Within PBEsol, the (001) surface of Ti2Pt3 (space group Cmcm) (4.6 Å film) is found to have a work function Φ of 4.57 eV.

The (110) surface of ScAg8Zn2 (space group C2/m) (4.0 Å film) was studied in LDA, where its work function Φ equals 4.47 eV.

A (110) slab of Au1 Ca3 Pd2 (about 7 Å thick, with Hg for the outermost Au) was studied in r²SCAN, where its work function Φ equals 3.08 eV.

a (001)-oriented orthorhombic C4 O1 Ti5 surface (space group Immm, No. 71) (15.2 Å film) was studied in r2SCAN+rVV10, where its work function Φ equals 3.57 eV.

a (010)-oriented monoclinic Al1 Si2 Zr2 surface (space group C2/c, No. 15) (7.8 Å film) was studied in HSE06 (remark: doubtful: the k-mesh, or the interpolation on it, may be too coarse), where its work function Φ equals 3.77 eV.

a (101)-oriented tetragonal Ga4 Mn5 Zn1 surface (space group P4/mmm, No. 123) (7.9 Å film) was studied in HSE06, where its work function Φ equals 4.05 eV.

Within WC, a (100)-oriented orthorhombic Pt1 Si2 Ti1 surface (space group Pmn2<sub>1</sub>, No. 31) (6.0 Å film) is found to have a work function Φ of 4.62 eV.

a (10-11)-oriented trigonal Co1 Ni1 surface (space group P-3m1, No. 164) (6.2 Å film) was studied in HSE06 (remark: doubtful: the cells may be in different spin or electronic states, so their differences needn't come from the stated change), where its work function Φ equals 4.13 eV.

Within PBEsol, a (110)-oriented tetragonal Ga1 Pd1 Rh1 Zn1 surface (space group P4mm, No. 99) (8.6 Å film) is found to have a work function Φ of 4.92 eV.

Within HSE06, a (11-20)-oriented trigonal Al2 Mo1 N2 Zr3 surface (space group P3m1, No. 156) (4.8 Å film) is found to have a work function Φ of 3.36 eV.

Within r²SCAN, a (100) slab of Ca1 O3 V1 (about 8 Å thick) (remark: doubtful) is found to have a work function Φ of 4.09 eV.

a (110)-oriented cubic F6 Nb1 Pb1 surface (space group Fm-3m, No. 225) (9.4 Å film) was studied in r²SCAN, where its work function Φ equals 3.23 eV.

a (11-20)-oriented hexagonal Co1 Ru2 surface (space group P-6m2, No. 187) (6.6 Å film) was studied in r²SCAN, where its work function Φ equals 4.38 eV.

a (100)-oriented orthorhombic Ga1 Mg1 Pd1 surface (space group Pnma, No. 62) (8.7 Å film) was studied in PBEsol, where its work function Φ equals 3.67 eV.

a (101)-oriented tetragonal Ge3 Mo1 Nb4 surface (space group I4/mcm, No. 140) (11.3 Å film) was studied in HISS, where its work function Φ equals 4.06 eV.

a (10-10)-oriented rhombohedral Ag2 Al1 In1 Sc4 surface (space group R-3m, No. 166) (4.2 Å film) was studied in HSE06, where its work function Φ equals 3.54 eV.